Relaxed structures from a DFT study of Sb on Al's site at the Sb core of the 90° Shockley partial in AlSb (F-43m)

They can include metastable forms and reference structures, such as a clean host or a free molecule. Learned potentials proposed many of the starting structures, and made any amorphous part.

The defect in the dipole's cell (Al287Sb289, charge -3, net moment 1 μB), relaxed in r2SCAN:
576
Lattice="21.3824 -21.4636 0.0156 23.9224 21.4636 -0.0279 0 0 17.4789" pbc="T T T"
Sb 22.258 -18.345 0.029
Al 24.753 -17.444 0.029
Sb 24.636 -14.77 0.019
Sb 17.095 -14.727 0.013
Al 19.617 -13.844 0.019
Al 27.121 -13.833 0.011
Sb 11.953 -11.194 0.019
Sb 19.564 -11.164 0.016
Sb 27.071 -11.179 0.007
Al 22.088 -10.281 0.014
Sb 29.566 -7.667 0
Sb 22.106 -7.605 0.015
Al 32.077 -6.831 0.007
Al 9.364 -6.681 0.022
Al 17.079 -6.692 0.007
Al 24.629 -6.711 0.011
Sb 32.055 -4.212 0.01
Sb 39.44 -4.062 0.01
Sb 9.27 -4 0.028
Sb 17.205 -4.015 0.003
Sb 24.731 -4.038 0.014
Al 34.466 -3.153 0
Al 4.176 -3.133 0.025
Al 19.772 -3.126 0.01
Al 27.257 -3.139 0.006
Sb 20.147 -0.464 0.006
Sb 27.594 -0.479 0.014
Sb 41.684 -0.449 0.001
Al 22.68 0.453 0.004
Sb 30.708 2.984 0.003
Sb 8.315 3.119 -0.006
Sb 23.034 3.12 0.008
Sb 15.639 3.266 0
Al 25.587 4.012 0.013
Al 18.13 4.093 0.009
Al 41.153 4.057 -0.013
Sb 33.355 6.537 0.01
Sb 25.697 6.694 0.006
Sb 18.202 6.75 0.004
Al 20.705 7.627 0.002
Al 28.243 7.565 0.014
Al 35.875 7.551 -0.008
Sb 20.72 10.295 0.001
Sb 28.269 10.254 0.004
Al 30.804 11.144 0.008
Al 15.705 11.173 0.011
Al 23.229 11.185 -0.002
Sb 15.663 13.836 0.032
Sb 30.769 13.837 -0.002
Sb 23.183 13.86 -0.004
Al 18.155 14.733 -0.002
Al 25.696 14.749 -0.004
Sb 25.585 17.425 -0.006
Al 20.53 18.33 -0.004
Sb 3.819 -0.462 0.115
Al 8.665 0.428 0.074
Al 1.278 0.45 0.055
Al 15.086 0.681 0.329
Al 12.727 0.668 1.415
Sb 13.309 -3.898 2.028
Al 13.249 -6.606 2.123
Sb 11.944 3.179 2.067
Al 9.485 7.647 2.127
Sb 18.5 -18.316 2.212
Al 21.01 -17.426 2.216
Sb 20.879 -14.751 2.205
Sb 28.376 -14.724 2.179
Al 23.389 -13.865 2.203
Al 15.809 -13.844 2.204
Sb 15.767 -11.153 2.195
Sb 23.332 -11.193 2.198
Sb 30.835 -11.166 2.171
Al 10.69 -10.254 2.208
Al 18.302 -10.262 2.204
Al 25.838 -10.295 2.198
Al 33.355 -10.32 2.185
Sb 33.329 -7.676 2.191
Sb 18.323 -7.578 2.21
Sb 25.842 -7.633 2.196
Sb 10.699 -7.536 2.202
Al 28.353 -6.758 2.187
Al 20.864 -6.698 2.204
Al 35.787 -6.681 2.21
Sb 28.406 -4.104 2.191
Sb 5.493 -4.01 2.218
Sb 20.981 -4.02 2.213
Sb 35.685 -3.992 2.232
Al 30.909 -3.233 2.189
Al 38.193 -3.177 2.197
Al 15.953 -3.069 2.169
Al 23.525 -3.118 2.202
Sb 31.3 -0.626 2.172
Sb 23.845 -0.451 2.216
Sb 38.153 -0.478 2.162
Al 19.029 0.446 2.226
Al 26.402 0.445 2.196
Al 42.849 0.484 2.193
Sb 4.619 3.111 2.198
Sb 19.298 3.12 2.192
Sb 26.849 3.106 2.192
Sb 34.806 3.076 2.192
Al 29.461 3.934 2.191
Al 21.812 4.026 2.197
Al 37.354 4.008 2.186
Al 7.076 4.079 2.152
Al 14.389 4.16 2.155
Sb 29.519 6.638 2.188
Sb 21.928 6.705 2.188
Sb 37.203 6.695 2.179
Sb 14.454 6.801 2.183
Al 32.083 7.496 2.19
Al 16.963 7.632 2.186
Al 24.449 7.602 2.189
Sb 32.098 10.221 2.183
Sb 16.965 10.29 2.185
Sb 24.482 10.284 2.185
Al 19.463 11.183 2.184
Al 27.008 11.175 2.185
Sb 19.416 13.85 2.181
Sb 26.977 13.86 2.185
Al 21.912 14.748 2.18
Al 29.503 14.768 2.185
Sb 21.797 17.42 2.177
Al 24.289 18.322 2.177
Sb 23.977 20.999 2.193
Al 8.016 -3.05 2.253
Sb 16.535 -0.449 2.261
Sb 35.387 0.244 2.286
Al 5.123 0.455 2.277
Sb 7.721 -0.373 2.428
Sb 12.767 -0.408 3.943
Sb 14.493 -7.525 4.347
Al 12.154 -3.005 4.272
Sb 15.555 3.116 4.319
Al 10.744 4.125 4.278
Sb 10.729 6.78 4.299
Sb 15.671 13.839 4.347
Sb 22.264 -18.341 4.404
Al 24.762 -17.44 4.4
Sb 24.636 -14.768 4.389
Sb 17.097 -14.736 4.391
Al 19.618 -13.851 4.393
Al 27.134 -13.867 4.38
Sb 11.956 -11.198 4.388
Sb 19.568 -11.173 4.385
Sb 27.076 -11.204 4.378
Al 22.09 -10.286 4.384
Al 29.58 -10.319 4.362
Al 14.481 -10.236 4.372
Sb 29.561 -7.673 4.373
Sb 22.112 -7.611 4.383
Al 32.075 -6.847 4.378
Al 17.055 -6.659 4.394
Al 24.631 -6.709 4.381
Al 9.445 -6.559 4.392
Sb 32.046 -4.226 4.372
Sb 39.452 -4.058 4.379
Sb 17.145 -3.97 4.406
Sb 24.74 -4.037 4.383
Sb 9.476 -3.824 4.401
Al 4.144 -3.143 4.392
Al 19.735 -3.107 4.397
Al 27.264 -3.141 4.378
Sb 3.791 -0.469 4.397
Sb 27.599 -0.48 4.371
Sb 41.685 -0.446 4.388
Al 30.18 0.306 4.386
Al 15.266 0.428 4.42
Al 1.264 0.453 4.396
Al 22.659 0.456 4.424
Al 39.174 0.503 4.401
Sb 30.715 2.986 4.378
Sb 23.042 3.122 4.381
Sb 38.634 3.144 4.392
Sb 8.251 3.254 4.369
Al 33.364 3.771 4.422
Al 18.058 4.014 4.367
Al 25.594 4.018 4.37
Al 41.152 4.049 4.379
Sb 33.36 6.53 4.368
Sb 18.171 6.689 4.364
Sb 25.708 6.704 4.369
Al 35.879 7.547 4.369
Al 20.678 7.593 4.37
Al 28.255 7.584 4.36
Al 13.222 7.656 4.365
Sb 13.209 10.301 4.367
Sb 20.705 10.269 4.365
Sb 28.294 10.281 4.362
Al 15.711 11.179 4.357
Al 23.214 11.169 4.368
Al 30.834 11.19 4.355
Sb 23.17 13.846 4.366
Sb 30.837 13.904 4.359
Al 18.162 14.738 4.365
Al 25.681 14.738 4.366
Sb 25.561 17.414 4.366
Al 20.541 18.333 4.362
Al 34.443 -3.146 4.462
Sb 20.108 -0.444 4.475
Sb 33.84 -0.516 4.685
Al 8.834 0.665 4.712
Al 11.191 0.656 5.795
Sb 11.921 3.17 6.443
Sb 30.831 -11.182 6.545
Sb 35.755 -4.148 6.549
Sb 13.298 -3.896 6.547
Al 38.186 -3.155 6.549
Sb 31.398 -0.656 6.537
Sb 37.928 -0.479 6.495
Al 14.413 4.049 6.517
Al 29.43 3.972 6.527
Sb 14.441 6.717 6.533
Sb 29.51 6.667 6.543
Al 32.069 7.533 6.527
Al 9.487 7.627 6.501
Al 16.943 7.603 6.54
Sb 32.091 10.247 6.537
Sb 16.956 10.266 6.532
Al 19.457 11.166 6.547
Al 27.004 11.157 6.548
Sb 19.416 13.834 6.544
Sb 26.964 13.84 6.547
Al 29.488 14.739 6.539
Sb 18.493 -18.331 6.601
Al 21.003 -17.435 6.594
Sb 20.875 -14.758 6.583
Sb 28.37 -14.723 6.581
Al 23.386 -13.868 6.577
Al 15.799 -13.847 6.572
Sb 15.766 -11.156 6.554
Sb 23.33 -11.194 6.572
Al 10.691 -10.254 6.569
Al 18.302 -10.272 6.568
Al 25.838 -10.294 6.561
Al 33.34 -10.317 6.568
Sb 33.321 -7.676 6.571
Sb 18.333 -7.591 6.563
Sb 25.845 -7.629 6.567
Sb 10.698 -7.538 6.573
Al 28.357 -6.756 6.56
Al 35.815 -6.792 6.56
Al 20.872 -6.705 6.568
Al 13.244 -6.605 6.552
Sb 28.411 -4.102 6.568
Sb 5.466 -4.046 6.564
Sb 20.996 -4.03 6.566
Al 30.914 -3.247 6.553
Al 7.976 -3.076 6.567
Al 23.541 -3.123 6.571
Al 15.907 -3.035 6.613
Sb 23.901 -0.46 6.58
Al 4.903 0.441 6.623
Al 35.373 0.385 6.649
Al 18.808 0.458 6.644
Al 26.437 0.452 6.559
Al 42.846 0.465 6.598
Sb 34.768 3.035 6.621
Sb 4.61 3.118 6.574
Sb 19.268 3.116 6.562
Sb 26.84 3.117 6.553
Al 21.798 4.015 6.559
Al 37.286 4.003 6.581
Al 7.077 4.082 6.581
Sb 21.92 6.697 6.556
Sb 37.198 6.694 6.557
Al 24.446 7.591 6.553
Sb 24.477 10.272 6.551
Al 21.91 14.748 6.551
Sb 21.796 17.423 6.552
Al 24.291 18.327 6.557
Sb 24.01 21.009 6.581
Sb 7.388 -0.453 6.665
Sb 16.199 -0.362 6.784
Sb 11.155 -0.435 8.305
Al 11.784 -3.035 8.634
Al 10.756 4.106 8.64
Sb 27.083 -11.164 8.749
Al 14.488 -10.27 8.742
Al 29.594 -10.29 8.73
Sb 14.526 -7.574 8.715
Sb 29.597 -7.634 8.743
Sb 32.133 -4.131 8.743
Sb 39.44 -4.083 8.725
Sb 17.206 -4.015 8.746
Sb 27.653 -0.46 8.733
Al 30.231 0.402 8.687
Sb 8.315 3.115 8.733
Sb 23.036 3.123 8.746
Sb 30.683 3.069 8.718
Sb 15.64 3.267 8.738
Al 33.299 3.919 8.729
Al 25.589 4.013 8.742
Al 18.129 4.1 8.745
Sb 33.325 6.63 8.723
Sb 25.698 6.695 8.74
Sb 10.718 6.758 8.683
Sb 18.198 6.758 8.736
Al 13.222 7.615 8.717
Al 20.704 7.63 8.74
Al 28.245 7.564 8.736
Al 35.869 7.558 8.738
Sb 13.209 10.263 8.724
Sb 20.717 10.298 8.738
Sb 28.269 10.253 8.736
Al 15.718 11.126 8.724
Al 30.803 11.143 8.73
Al 23.227 11.184 8.737
Sb 15.685 13.772 8.717
Sb 30.769 13.836 8.73
Sb 23.18 13.859 8.737
Al 18.158 14.718 8.724
Al 25.694 14.744 8.737
Sb 25.582 17.421 8.739
Al 20.521 18.327 8.734
Sb 22.266 -18.346 8.779
Al 24.758 -17.44 8.774
Sb 17.07 -14.757 8.763
Sb 24.642 -14.763 8.762
Al 19.596 -13.859 8.765
Al 27.127 -13.823 8.752
Sb 11.953 -11.188 8.761
Sb 19.557 -11.176 8.759
Al 22.084 -10.284 8.757
Sb 22.11 -7.605 8.759
Al 32.11 -6.779 8.758
Al 9.363 -6.68 8.759
Al 17.078 -6.692 8.75
Al 24.635 -6.704 8.755
Sb 9.27 -3.999 8.767
Sb 24.75 -4.028 8.762
Al 34.64 -3.295 8.795
Al 4.175 -3.138 8.768
Al 19.771 -3.123 8.755
Al 27.282 -3.125 8.754
Sb 20.153 -0.461 8.752
Sb 41.59 -0.462 8.755
Al 1.279 0.448 8.817
Al 8.668 0.426 8.814
Al 39.015 0.385 8.759
Al 22.689 0.455 8.752
Sb 38.584 3.067 8.758
Al 41.1 4.02 8.754
Sb 3.82 -0.467 8.864
Sb 35.075 -0.69 9.026
Al 15.085 0.682 9.068
Al 12.727 0.667 10.154
Sb 13.309 -3.895 10.767
Sb 11.944 3.176 10.807
Sb 20.877 -14.753 10.945
Sb 28.372 -14.729 10.919
Al 15.748 -13.9 10.944
Al 23.388 -13.858 10.942
Sb 15.743 -11.193 10.934
Sb 23.342 -11.183 10.938
Sb 30.823 -11.182 10.911
Al 18.281 -10.284 10.944
Al 25.851 -10.274 10.937
Al 33.337 -10.348 10.925
Al 10.689 -10.244 10.947
Sb 33.316 -7.71 10.933
Sb 25.874 -7.604 10.936
Sb 10.699 -7.528 10.941
Al 35.828 -6.9 10.944
Al 20.859 -6.704 10.944
Al 28.389 -6.711 10.928
Al 13.249 -6.601 10.863
Sb 28.486 -4.041 10.933
Al 31.014 -3.174 10.938
Al 38.202 -3.24 10.931
Al 15.952 -3.065 10.909
Al 23.53 -3.116 10.943
Sb 37.718 -0.616 10.887
Sb 31.281 -0.498 10.938
Al 26.452 0.446 10.937
Al 42.79 0.455 10.937
Sb 34.525 3.036 10.938
Sb 4.623 3.107 10.938
Sb 19.299 3.13 10.932
Sb 26.839 3.114 10.93
Al 37.175 3.864 10.923
Al 21.816 4.031 10.936
Al 29.432 3.963 10.932
Al 7.078 4.074 10.891
Al 14.39 4.156 10.894
Sb 37.135 6.596 10.918
Sb 21.928 6.71 10.928
Sb 29.51 6.662 10.926
Sb 14.456 6.796 10.923
Al 32.065 7.544 10.929
Al 9.479 7.634 10.867
Al 16.965 7.63 10.926
Al 24.453 7.601 10.928
Sb 16.963 10.285 10.926
Sb 24.482 10.282 10.925
Sb 32.089 10.255 10.921
Al 19.46 11.182 10.924
Al 27.01 11.168 10.925
Sb 19.407 13.849 10.923
Sb 26.977 13.854 10.924
Al 21.904 14.746 10.921
Al 29.504 14.759 10.925
Sb 21.783 17.417 10.919
Al 24.276 18.319 10.918
Sb 23.939 20.993 10.934
Sb 18.494 -18.334 10.953
Al 21.002 -17.429 10.956
Sb 18.316 -7.594 10.95
Sb 35.79 -4.288 10.962
Sb 5.494 -4.018 10.958
Sb 20.984 -4.023 10.953
Al 8.016 -3.053 10.993
Sb 16.535 -0.446 11.001
Sb 23.88 -0.449 10.954
Al 33.777 0.437 10.984
Al 5.131 0.451 11.018
Al 19.027 0.454 10.965
Sb 7.727 -0.377 11.169
Sb 12.767 -0.407 12.683
Al 12.154 -3.004 13.012
Sb 35.013 -0.688 12.971
Al 10.745 4.12 13.018
Sb 10.728 6.773 13.038
Sb 22.273 -18.341 13.134
Al 24.768 -17.435 13.135
Sb 17.07 -14.767 13.121
Sb 24.642 -14.762 13.125
Al 19.596 -13.867 13.126
Al 27.139 -13.856 13.117
Sb 11.955 -11.193 13.124
Sb 19.56 -11.185 13.121
Sb 27.087 -11.189 13.116
Al 22.085 -10.289 13.12
Al 29.591 -10.296 13.1
Al 14.478 -10.236 13.107
Sb 22.117 -7.612 13.119
Sb 29.59 -7.641 13.111
Sb 14.493 -7.525 13.084
Al 32.103 -6.789 13.11
Al 17.054 -6.66 13.131
Al 24.638 -6.702 13.117
Al 9.445 -6.558 13.133
Sb 32.118 -4.144 13.134
Sb 39.439 -4.07 13.144
Sb 17.144 -3.97 13.143
Sb 24.76 -4.028 13.115
Sb 9.476 -3.824 13.142
Al 34.614 -3.286 13.119
Al 4.142 -3.148 13.129
Al 19.733 -3.105 13.131
Al 27.289 -3.124 13.118
Sb 3.79 -0.473 13.129
Sb 27.649 -0.461 13.133
Sb 41.563 -0.456 13.106
Al 38.967 0.387 13.066
Al 1.263 0.45 13.117
Sb 15.556 3.118 13.06
Sb 23.045 3.124 13.121
Sb 30.679 3.06 13.142
Sb 38.573 3.071 13.092
Sb 8.252 3.251 13.108
Al 33.293 3.914 13.144
Al 18.058 4.021 13.109
Al 25.598 4.018 13.121
Al 41.094 4.011 13.092
Sb 33.326 6.625 13.131
Sb 18.168 6.698 13.112
Sb 25.711 6.704 13.113
Al 13.222 7.646 13.104
Al 20.677 7.597 13.112
Al 28.258 7.583 13.115
Al 35.87 7.554 13.101
Sb 13.21 10.288 13.104
Sb 20.701 10.272 13.109
Sb 28.294 10.279 13.109
Al 15.721 11.14 13.124
Al 23.212 11.169 13.11
Al 30.833 11.19 13.111
Sb 15.686 13.784 13.141
Sb 23.166 13.845 13.107
Sb 30.837 13.902 13.106
Al 18.158 14.73 13.117
Al 25.679 14.734 13.105
Sb 25.558 17.41 13.103
Al 20.521 18.336 13.104
Sb 20.112 -0.442 13.207
Al 15.265 0.43 13.159
Al 30.224 0.388 13.2
Al 22.667 0.457 13.153
Al 8.838 0.662 13.452
Al 11.193 0.656 14.537
Sb 11.922 3.17 15.185
Al 9.487 7.627 15.236
Sb 18.492 -18.332 15.304
Al 21.003 -17.435 15.314
Sb 20.875 -14.757 15.312
Sb 28.37 -14.722 15.317
Al 23.387 -13.867 15.311
Al 15.797 -13.849 15.302
Sb 15.765 -11.158 15.287
Sb 23.332 -11.192 15.307
Sb 30.831 -11.182 15.28
Al 10.69 -10.254 15.311
Al 18.301 -10.273 15.303
Al 25.84 -10.29 15.297
Al 33.34 -10.316 15.296
Sb 33.32 -7.677 15.3
Sb 18.332 -7.592 15.298
Sb 25.85 -7.624 15.302
Sb 10.698 -7.538 15.314
Al 35.811 -6.784 15.33
Al 20.872 -6.706 15.302
Al 28.363 -6.744 15.295
Al 13.244 -6.604 15.29
Sb 28.428 -4.089 15.302
Sb 5.466 -4.046 15.304
Sb 20.995 -4.031 15.297
Sb 13.298 -3.895 15.285
Al 30.926 -3.198 15.315
Al 7.976 -3.076 15.306
Al 23.54 -3.124 15.299
Al 38.177 -3.15 15.32
Sb 31.468 -0.618 15.316
Sb 23.897 -0.461 15.311
Sb 37.905 -0.475 15.343
Al 35.331 0.381 15.327
Al 26.432 0.45 15.306
Al 42.836 0.463 15.268
Sb 34.754 3.033 15.261
Sb 4.611 3.118 15.31
Sb 19.269 3.116 15.301
Sb 26.839 3.116 15.31
Al 14.413 4.049 15.258
Al 21.799 4.015 15.3
Al 29.43 3.972 15.33
Al 37.274 4.001 15.273
Al 7.077 4.082 15.319
Sb 14.441 6.717 15.275
Sb 21.921 6.697 15.296
Sb 29.509 6.668 15.309
Sb 37.194 6.692 15.284
Al 32.068 7.535 15.322
Al 16.943 7.604 15.298
Al 24.446 7.59 15.296
Sb 32.09 10.249 15.303
Sb 16.955 10.268 15.312
Sb 24.477 10.272 15.292
Al 19.456 11.169 15.296
Al 27.004 11.156 15.293
Sb 19.413 13.837 15.298
Sb 26.965 13.839 15.288
Al 29.488 14.739 15.284
Al 21.908 14.75 15.293
Sb 21.792 17.426 15.288
Al 24.288 18.328 15.291
Sb 24.003 21.009 15.293
Sb 35.745 -4.139 15.358
Al 15.907 -3.034 15.35
Sb 7.389 -0.453 15.403
Al 4.904 0.441 15.354
Al 18.808 0.458 15.377
Sb 16.199 -0.362 15.521
Sb 11.154 -0.435 17.047
Al 11.785 -3.036 17.374
Sb 33.918 -0.514 17.395
Al 30.179 0.297 17.441
Al 39.181 0.512 17.415
Al 33.349 3.78 17.447
Al 10.756 4.111 17.38
Sb 10.72 6.764 17.421
Al 14.49 -10.27 17.477
Al 29.581 -10.313 17.466
Sb 14.525 -7.574 17.451
Sb 38.636 3.15 17.456
Al 13.224 7.625 17.456
Sb 13.209 10.277 17.46
